DFT results

[harmonic transition-state theory on RPBE//rev-vdW-DF2] decomposition of adsorbed Al(CH₃)₃ to adsorbed Al(CH₃)₂ and adsorbed CH₃ on Ru(101̄5) with 5.9 preadsorbed Al atoms per nm², 1.35 nm² cell (remark: an adsorbed state may be short-lived; it may split as it lands; no saddle, as the path falls straight to the products; may be too fast, as any rise to the separated fragments isn't counted; further bonds break past the saddle): log10 of the forward rate constant in s⁻¹ (200 °C) = 12.8, log10 of the forward rate constant in s⁻¹ (300 °C) = 12.9, log10 of the forward rate constant in s⁻¹ (400 °C) = 12.9
[harmonic transition-state theory on RPBE//rev-vdW-DF2] reaction Ir(C2H4)2(Cp)* → Ir(C2H4)2* + (Cp)* on Ir(211) precovered with 7.7 NH per nm², 1.82 nm² cell (remark: an adsorbate's ring lies on the surface, and has nearly left its metal; may be too fast, as any rise to the separated fragments isn't counted; the reactant is unbound in this method, so this means little): log10 of the forward rate constant in s⁻¹ (200 °C) = 11.5, log10 of the forward rate constant in s⁻¹ (300 °C) = 11.8, log10 of the forward rate constant in s⁻¹ (400 °C) = 12.0
[harmonic transition-state theory on r²SCAN+rVV10//rev-vdW-DF2] elementary step Al(CH₃)₂Cl* → Al(CH₃)₂* + Cl* on RuAl(100) (Al termination) with PF₃ pre-adsorbed at 1.9 per nm², 1.07 nm² cell (remark: the same calculation in rev-vdW-DF2 missed its lab check on clean surfaces' barriers; an adsorbed state may be short-lived; may be too fast, as any rise to the separated fragments isn't counted): log10 of the forward rate constant in s⁻¹ (200 °C) = 7.6, log10 of the forward rate constant in s⁻¹ (300 °C) = 8.5, log10 of the forward rate constant in s⁻¹ (400 °C) = 9.2
[harmonic transition-state theory on r²SCAN+rVV10//rev-vdW-DF2] *(CH₃)₃CNH₂ → *(CH₃)₃CNH + *H on CH₂CHCH₂*-precovered Mo(110), 2.7 CH₂CHCH₂* nm⁻², 1.12 nm² cell (remark: the same calculation in rev-vdW-DF2 missed its lab check on clean surfaces' barriers; the barrier may be too high, as the path starts above the reactants' lowest state; may be too fast, as any rise to the separated fragments isn't counted): log10 of the forward rate constant in s⁻¹ (200 °C) = 4.9, log10 of the forward rate constant in s⁻¹ (300 °C) = 6.3, log10 of the forward rate constant in s⁻¹ (400 °C) = 7.3
[harmonic transition-state theory on r²SCAN+rVV10//rev-vdW-DF2] adsorbed SiN(CH₃)₂ reacting with adsorbed H to give adsorbed HN(CH₃)₂ and adsorbed Si on Si-terminated HfSi(210) (axes b < c < a) (remark: the same calculation in rev-vdW-DF2 missed its lab check on barriers): log10 of the forward rate constant in s⁻¹ (200 °C, per site at unit coverages) = -3.6, log10 of the forward rate constant in s⁻¹ (300 °C, per site at unit coverages) = -0.6, log10 of the forward rate constant in s⁻¹ (400 °C, per site at unit coverages) = 1.5, log10 of the backward rate constant in s⁻¹ (300 °C, per site at unit coverages) = -1.9
[harmonic transition-state theory on rev-vdW-DF2] H₂_ads → 2 H_ads on Rh(211) (preadsorbed Cp, 2.2 nm⁻²), 1.78 nm² cell (remark: this method missed its lab check on clean surfaces' barriers; the layer rearranges into a higher form than its reference, and a lower one may exist; it may split as it lands): log10 of the forward rate constant in s⁻¹ (200 °C) = 12.1, log10 of the forward rate constant in s⁻¹ (300 °C) = 12.4, log10 of the forward rate constant in s⁻¹ (400 °C) = 12.6
[harmonic transition-state theory on rev-vdW-DF2] SiH₃CH₃* ⟶ CH₃* + SiH₃* on Ni/Si-terminated NiSi(111) with an acetylacetonate areal density of 1.9 per nm², 1.54 nm² cell, acac: acetylacetonate (remark: this method missed its lab check on clean surfaces' barriers; only an estimate, as no saddle converged): log10 of the forward rate constant in s⁻¹ (200 °C) = -5.2, log10 of the forward rate constant in s⁻¹ (300 °C) = -2.4, log10 of the forward rate constant in s⁻¹ (400 °C) = -0.4, log10 of the backward rate constant in s⁻¹ (300 °C, per site at unit coverages) = -9.3, log10 of the reaction probability per collision from the gas (300 °C, if the layer doesn't block it) = -14.5
[harmonic transition-state theory on rev-vdW-DF2] the reaction SiH2Cl2* → SiH2Cl* + Cl* on Si-terminated CoSi2(111) precovered with 5.4 Co per nm², 1.12 nm² cell (remark: this method missed its lab check on clean surfaces' barriers; an adsorbed state may be short-lived; it may split as it lands; the barrier may be far too high, as the path may not begin at the reactant's lowest pose; the program warned about an electronic state): log10 of the forward rate constant in s⁻¹ (200 °C) = -7.4, log10 of the forward rate constant in s⁻¹ (300 °C) = -3.9, log10 of the forward rate constant in s⁻¹ (400 °C) = -1.4
[harmonic transition-state theory on optB88-vdW//rev-vdW-DF2] the reaction SiF2N(CH3)2* → N(CH3)2* + SiF2* on Mo/Si-terminated tetragonal MoSi2(110) (remark: the same calculation in rev-vdW-DF2 missed its lab check on barriers): log10 of the forward rate constant in s⁻¹ (200 °C) = 3.4, log10 of the forward rate constant in s⁻¹ (300 °C) = 5.1, log10 of the forward rate constant in s⁻¹ (400 °C) = 6.4, log10 of the backward rate constant in s⁻¹ (300 °C, per site at unit coverages) = 8.3
[harmonic transition-state theory on RPBE//rev-vdW-DF2] AlH(CH₃)₂* → AlH(CH₃)* + CH₃* step on a mixed Al/Sc-terminated Al₃Sc(111) slab carrying 8.6 co-adsorbed CH₃ per nm² beforehand, 1.16 nm² cell: log10 of the forward rate constant in s⁻¹ (200 °C) = -15.4, log10 of the forward rate constant in s⁻¹ (300 °C) = -10.9, log10 of the forward rate constant in s⁻¹ (400 °C) = -7.8, log10 of the reaction probability per collision from the gas (300 °C, if the layer doesn't block it) = -28.5
[harmonic transition-state theory on r²SCAN+rVV10//rev-vdW-DF2] the reaction Cu(P(CH3)3)(acac)* → Cu(acac)* + P(CH3)3* on Al-terminated θ-CuAl2(001) precovered with 16.4 H per nm², 1.83 nm² cell, acac: acetylacetonate (remark: the same calculation in rev-vdW-DF2 missed its lab check on clean surfaces' barriers; the surface itself rearranges; a bond is so stretched that an adsorbate may be little more than its pieces; the layer rearranges into a higher form than its reference, and a lower one may exist; an adsorbed state may be short-lived; it may split as it lands; the saddle has no imaginary mode on a rigid slab; may include a further rebuilding of the surface; may be too fast, as any rise to the separated fragments isn't counted): log10 of the forward rate constant in s⁻¹ (200 °C) = 0.9, log10 of the forward rate constant in s⁻¹ (300 °C) = 2.9, log10 of the forward rate constant in s⁻¹ (400 °C) = 4.2